{"compound": "h-BN", "space_group": "P63/mmc", "system": "B on N's site next to B on N's site, at the measured lattice, charge -1, spin 1/2, about Cs symmetry, nucleus: B with 4 B at 1.56 to 1.82 Å, part of the defect and with the most spin, mean of 2 alike", "method": "HSE06", "remark": "in a test radical the isotropic part was over 25% off the all-electron value", "smallest-magnitude ¹¹B A-tensor principal component [MHz]": -17.6, "intermediate-magnitude principal value of A(¹¹B) [MHz]": -19.1, "principal ¹¹B hyperfine coupling constant with the largest absolute value [MHz]": 20.2, "core polarisation term of the ¹¹B isotropic HFCC [MHz]": -16.7}